When the (001) surface of FePTe in P21/c (11.0 Å film) is calculated with MACE-MPA-0 (machine-learned potential), the surface energy is 0.80 J/m2.
When the (0 1 0) In<sub>2</sub>Pd surface in No. 70 (9.8 Å film) is calculated with DFT-PBEsol, the surface energy is 0.89 J/m2.
When the (1 0 0) MnFe<sub>2</sub>GeN surface in No. 140 (7.7 Å film) is calculated with vdW-DF2 (remark: not the ground state; doubtful: it includes the strain energy of another functional's geometry), the surface energy is 0.92 J/m2.
We ran DFT (LDA) on the (0 0 1) YCa<sub>8</sub> surface in No. 139 (8.2 Å film) (remark: doubtful: it includes the strain energy of another functional's geometry) and found that its surface energy is 0.54 J/m2.
We ran r2SCAN+SOC on the (1 1 0) AlCuPtTi surface in No. 216 (8.6 Å film) and found that its surface energy is 1.83 J/m2.
When the (1 0 0) PtV<sub>3</sub>N surface in No. 12 (13.2 Å film) is calculated with r2SCAN+SOC (remark: doubtful: it includes the strain energy of another functional's geometry), the surface energy is 2.67 J/m2.
When the (1 0 0) FeYF<sub>6</sub> surface in No. 12 (13.1 Å film) is calculated with SevenNet-0 (machine-learned potential), the surface energy is 0.86 J/m2.
We ran BEEF-vdW on the (0 0 1) Pd<sub>2</sub>Ti surface in No. 139 (4.3 Å film) (remark: doubtful: it includes the strain energy of another functional's geometry) and found that its surface energy is 1.50 J/m2.
We ran PET-MAD-S 1.6 (machine-learned potential) on the (0 1 0) Pt<sub>2</sub>Ru<sub>5</sub> surface in No. 71 (7.6 Å film) and found that its surface energy is 2.80 J/m2.
We ran PBEsol+D3(BJ) on the (3 1 1) antifluorite SnCa<sub>2</sub> surface (11.3 Å film) (remark: doubtful: it includes the strain energy of another functional's geometry) and found that its surface energy is 1.22 J/m2.
We ran PET-OMAD-S (machine-learned potential) on the (1 0 0) BiSnPt<sub>2</sub> surface in No. 59 (8.4 Å film) and found that its surface energy is 0.95 J/m2.
When the (0 1 0) ZnMg<sub>3</sub>O<sub>4</sub> surface in No. 8 (4.9 Å film) is calculated with DFT-PBEsol, the surface energy is 1.37 J/m2.
When the (1 1 0) Al<sub>4</sub>InCo<sub>5</sub> surface in No. 123 (8.0 Å film) is calculated with DFT-r2SCAN, the surface energy is 2.17 J/m2.
When the (11-20) Al<sub>2</sub>Pd<sub>4</sub>YCa surface in No. 187 (4.3 Å film) is calculated with DFT-HSE06 (remark: doubtful: it includes the strain energy of another functional's geometry), the surface energy is 1.20 J/m2.
We ran DFT-r2SCAN on the (11-20) Cu<sub>2</sub>AgNi surface in No. 160 (6.6 Å film) (remark: doubtful: it includes the strain energy of another functional's geometry) and found that its surface energy is 1.39 J/m2.
When the (1 0 0) Ni<sub>2</sub>PtW surface in No. 119 (3.6 Å film) is calculated with vdW-DF3-opt1 (remark: doubtful: it includes the strain energy of another functional's geometry), the surface energy is 2.84 J/m2.
We ran DFT-r2SCAN on the (1 1 0) Zn<sub>13</sub>Ni surface in No. 12 (12.0 Å film) and found that its surface energy is 1.00 J/m2.
We ran DFT-PBEsol on the (100) surface of Mg2AgGaSe4 in I-42m (8.9 Å film) and found that its surface energy is 0.73 J/m2.
When the (0 1 0) Nb<sub>5</sub>Ge surface in No. 65 (20.3 Å film) is calculated with vdW-DF (remark: doubtful: it includes the strain energy of another functional's geometry), the surface energy is 2.50 J/m2.
When the (1 0 0) Hg<sub>4</sub>CdSe<sub>4</sub>Te surface in No. 119 (8.8 Å film) is calculated with r2SCAN+D4 (remark: doubtful: it includes the strain energy of another functional's geometry), the surface energy is 0.27 J/m2.
We ran LAK on the (0 0 1) BaTeO<sub>4</sub> surface in No. 14 (13.5 Å film) (remark: doubtful: it includes the strain energy of another functional's geometry) and found that its surface energy is 0.54 J/m2.
We ran DFT-PBEsol on the (1 0 0) NiVSi surface in No. 62 (5.9 Å film) and found that its surface energy is 3.04 J/m2.
When the (1 0 0) AgAuCa<sub>6</sub> surface in No. 139 (13.0 Å film) is calculated with optB88-vdW (remark: doubtful: it includes the strain energy of another functional's geometry), the surface energy is 0.61 J/m2.
When the (001) surface of V4AgTe8 in F-43m (5.4 Å film) is calculated with DFT (LDA) (remark: doubtful: it includes the strain energy of another functional's geometry), the surface energy is 0.54 J/m2.
We ran DFT-r2SCAN on the (1 1 0) OsRuTe<sub>4</sub> surface in No. 10 (9.6 Å film) and found that its surface energy is 0.83 J/m2.
When the (1 0 0) Hg<sub>2</sub>Mg<sub>3</sub>Se<sub>5</sub> surface in No. 119 (4.3 Å film) is calculated with PET-OMAD-S (machine-learned potential), the surface energy is 0.30 J/m2.
We ran DFT-r2SCAN on the (1 0 1) Nb<sub>4</sub>TiGe<sub>3</sub> surface in No. 140 (6.7 Å film) and found that its surface energy is 1.97 J/m2.
When the (0 1 0) Sb<sub>2</sub>Se<sub>3</sub> surface in No. 11 (4.0 Å film) is calculated with HISS (remark: doubtful: it includes the strain energy of another functional's geometry), the surface energy is 0.03 J/m2.
We ran EAM (force field) on the (1 0 0) Ni<sub>2</sub>PdTi<sub>2</sub> surface in No. 127 (10.1 Å film) and found that its surface energy is 1.53 J/m2.
When the (1 1 0) RhNb<sub>4</sub>Ta<sub>3</sub> surface in No. 123 (11.5 Å film) is calculated with optB88-vdW (remark: doubtful: it includes the strain energy of another functional's geometry), the surface energy is 2.49 J/m2.
We ran DFT-HSE06 on the (0 0 1) Zr<sub>2</sub>O surface in No. 136 (4.9 Å film) (remark: doubtful: it includes the strain energy of another functional's geometry) and found that its surface energy is 1.77 J/m2.
When the (1 0 0) Cs<sub>5</sub>F<sub>4</sub>Cl surface in No. 12 (12.5 Å film) is calculated with DFT-PBEsol, the surface energy is 0.18 J/m2.